DFT results

* the gas-phase reaction Ru(acac)2(CO) + SiH3NHSiH3 → RuH(N(SiH3)2)(acac)2(CO), second reactant: a molecular model of an imide bridge; surface modeled: silicon nitride; acac: acetylacetonate: ωB97M-V//ωB97X-D3(BJ) (remark: not checked against measurements; a species has a lower, rearranged form; the path may end in a higher isomer of the product) heat of reaction ΔH at 298 K 91.4 kJ mol⁻¹, ΔG of reaction at 100 °C and 1 bar 166.4 kJ mol⁻¹, ΔG of reaction at 200 °C and 1 bar 186.2 kJ mol⁻¹, ΔG of reaction at 300 °C and 1 bar 205.7 kJ mol⁻¹, ΔG of reaction at 400 °C and 1 bar 225.0 kJ mol⁻¹
* amorphous-phase Ga2O3, Ga atom (neighbours O at 1.85, 1.86, 1.92 and 1.96 Å; nearest metal Ga at 3.03 Å; 3.26 Å from the defect) at interstitial H (charge +1; as a hydroxyl; nearest metals Ga at 2.4 Å, Ga at 2.5 Å, Ga at 2.8 Å, Ga at 3.0 Å and Ga at 3.1 Å): r²SCAN (remark: such values missed their lab check; a learned potential made the glass; includes a lasting rearrangement of the glass) ⁷¹Ga quadrupole coupling C_Q (eQV_zz/h) 15.6 MHz, asymmetry parameter η of the electric field gradient tensor 0.62